Within HISS, interstitial hydrogen near the interfaces of a HfO2/SiO2 bilayer dielectric on Si(110) (0.1 Å into the Si from interface 1, the upper (110) face of Si against SiO2, bonded to 1 O at charge +1, bonded to 1 Si at charge -1) (remark: one site in one model; a metastable level in HSE06; its rebonding leaves an atom further out short of a bond; its depth differs with its charge; the same calculation in HSE06 missed its lab check) is found to have a thermodynamic charge-state transition energy (+1/0) from the top of the silicon valence band of 1.34 eV.
an O vacancy near an interface of the Hf0.5Zr0.5O2/SiO2/Si(001) stack (0.1 Å into amorphous Hf0.5Zr0.5O2 from interface 2, the first SiO2/Hf0.5Zr0.5O2 interface) was studied in r²SCAN (remark: one site in one model; a metastable level in HSE06; the glass itself may hold the carrier; the defect moves or rebonds away from this site; includes a wider rearrangement of the stack; the same calculation in HSE06 missed its lab check), where its thermodynamic charge-state transition energy (+1/0) from the top of the silicon valence band equals 0.63 eV.
Within HISS, a silicon vacancy close to the Si(001)/HfO2 interface (Si side of interface 1 (upper Si(001) face adjoining HfO2), depth 1.7 Å, site with 4 Si neighbors) (remark: one site in one model; one charge is only metastable; the defect moves or rebonds away from this site; includes a wider rearrangement of the stack; not converged with the cell's size; the same calculation in HSE06 missed its lab check) is found to have a thermodynamic charge-state transition energy (0/-1) from the top of the silicon valence band of 1.93 eV.
Within HSE06, an N vacancy near the interface of Si3N4 on Si(001) (3.7 Å into the amorphous Si3N4 from interface 1) (remark: one site in one model; this method missed its lab check) is found to have a thermodynamic charge-state transition energy (+1/0) from the top of the silicon valence band of 0.60 eV and a thermodynamic charge-state transition energy (0/-1) from the top of the silicon valence band of 0.75 eV.
N on Si's site near the interface of nitrided SiO2 on Si(001) (d_int = 2.6 Å (in Si, from interface #1)) was studied in HSE06 (remark: one site in one model; includes a wider rearrangement of the stack; this method missed its lab check), where its thermodynamic charge-state transition energy (0/-1) from the top of the silicon valence band equals 0.58 eV.
Within HSE06, interstitial hydrogen near the interfaces of a ZrO2/SiO2 bilayer dielectric on Si(001) (lower Si(001)/a-SiO2 interface 4, 0.3 Å into the SiO2, coordinated to 1 O at q = +1, to 1 Si at q = -1) (remark: one site in one model; its depth differs with its charge; this method missed its lab check) is found to have a thermodynamic charge-state transition energy (+1/-1) from the top of the silicon valence band of 0.52 eV, a thermodynamic transition level (+1/-1), energy below the conduction band minimum of Si of 0.60 eV, an E_t − E_v (+1/-1), a-ZrO2 of 3.82 eV, an E_C − E_t (+1/-1, a-ZrO2) of 1.24 eV, an E_t − E_v (+1/-1), a-SiO2 of 4.29 eV and an E_C − E_t (+1/-1, a-SiO2) of 3.18 eV.
Within TASK, N occupying a lattice site of Si with additional H near the interface between a film of Si2N2O and its Si(001) substrate (d_int = 3.9 Å (in Si, from interface #1)) (remark: one site in one model; includes a wider rearrangement of the stack; an unsure charge correction; the same calculation in HSE06 missed its lab check) is found to have a thermodynamic charge-state transition energy (+1/0) from the top of the silicon valence band of 0.82 eV.
the H-decorated O vacancy close to the interface of Si4O5N2 on Si(001) (d_int = 0.6 Å (in Si, from interface #2)) was studied in HISS (remark: one site in one model; the same calculation in HSE06 missed its lab check), where its thermodynamic charge-state transition energy (0/-1) from the top of the silicon valence band equals 1.36 eV.
a silicon vacancy close to the Si(001)/Al2O3 interface (4.6 Å into the Si from interface 2, the lower (001) face of Si against Al2O3, at a site bonded to 4 Si) was studied in TASK (remark: one site in one model; a nearby site is lower; a lower state of another sort isn't counted; the same calculation in HSE06 missed its lab check), where its thermodynamic charge-state transition energy (0/-1) from the top of the silicon valence band equals 0.78 eV.